Simulation summary

According to PET-MAD-S 1.6 (machine-learned potential), hexagonal Ag$_6$SbBi (P-6m2, no. 187) has a softest optical mode frequency at q = 0 (negative if unstable) of -47.33 1/cm.

According to DFT (PBE), hexagonal ZrN (P6$_3$/mmc, no. 194) (uniaxial [1-100] strain of -3%) has a softest optical mode frequency at q = 0 (negative if unstable) of 168.9 1/cm.

At the RPBE level, monoclinic ordered Sn$_{0.5}$Si$_{0.5}$O$_2$ (P2$_1$, no. 4) (+1.8% [100]/[010] shear strain) shows a calculated lowest direct bandgap of 2.694 eV.

According to DFT (PBEsol), Cs3BrI2 (C2/m) (+3% biaxial strain in the (010) plane, other dimensions held) has a directionally averaged hole effective mass (harmonic mean) of 1.162 mₑ, an E(ε) − E(0) of 6.620 meV per atom and a mean in-plane normal stress in the tension-positive convention of 0.763 GPa.

According to r2SCAN+SOC, HfSiGe2 (P-4m2) has a density of electronic states g(E) within roughly 0.2 eV on either side of the Fermi level of 0.302 states/eV per atom and a ⟨v$_F$⟩ of 3.181 10⁵ m/s.

According to DFT (LDA), trigonal ordered Si$_{0.5}$Sn$_{0.5}$ (P3m1, no. 156) has a density of electronic states g(E) within roughly 0.2 eV on either side of the Fermi level of 0.180 states/eV per atom.

At the PET-OMat-S (machine-learned potential) level, rhombohedral SnHg$_2$NiLi$_4$ (R3m, no. 160) shows a formation energy of -0.3 eV/atom.

According to rev-vdW-DF2, TaNbP2 (Imm2) (+3% biaxial strain in the (001) plane, other dimensions held) has a softest optical mode frequency at q = 0 (negative if unstable) of 141.4 1/cm.

At the MACE-MPA-0 (machine-learned potential) level, monoclinic In$_3$PAsSb (Pm, no. 6) shows a θ$_D$ from the mean sound velocity of 207.4 K.

At the MACE-MPA-0 (machine-learned potential) level, HfWO4 (Pc) (+0.5% biaxial strain in the (001) plane) shows a cell volume per atom of 12 Å³/atom.

At the DFT (PBEsol) level, orthorhombic NbPb$_2$ScO$_6$ (Amm2, no. 38) (-2% (001) biaxial strain) shows a unit cell dimension a of 7.872 Å, a lattice parameter b of 5.678 Å, a unit cell dimension c of 5.994 Å, a calculated density of 8.035 g/cm^3, a ⟨d$_{NN}$⟩ of 2.026 Å and a first-shell Pb bond distance (max.) of 2.439 Å.

According to DFT (LDA), trigonal GaB$_2$Al$_3$N$_6$ (P31m, no. 157) has a directionally averaged hole effective mass (harmonic mean) of 0.713 mₑ.

At the DFT (r2SCAN) level, triclinic Si$_3$GeN$_4$SeO (P1, no. 1) (+0.75% (100) biaxial strain) (remark: doubtful: the k-points may have missed a band edge, or a crossing of bands) shows an electron effective mass m* of 0.46 mₑ.

At the r2SCAN+D3(BJ) level, CdSnCu2O4 (C2) shows a highest spin moment of any atom of 0.594 μ_B.

According to SevenNet-0 (machine-learned potential), orthorhombic NiCo$_2$VSi$_2$ (Pmc2$_1$, no. 26) (+0.8% (001) biaxial strain) has an E(ε) − E(0) of 0.804 meV per atom and a mean in-plane normal stress in the tension-positive convention of 1.352 GPa.

According to DFT (LDA), tetragonal PbMgO$_2$ (P4mm, no. 99) has an electron effective mass m* of 0.38 mₑ.